DFT results

compound	symmetry	system	method	remark	mean atomic volume [A^3/atom]
CdHgZn2Te4	Cm	+3% uniaxial strain along [010]	DFT (PBE)	-	33.3
ordered W<sub>0.25</sub>Mo<sub>0.75</sub>S<sub>2</sub>	#25	ε<sub>biax</sub> = +2.4% in the (010) plane	GFN1-xTB (tight binding)	doubtful: it relaxed to a cell whose proportions differ from the given one's by over 8%	18.3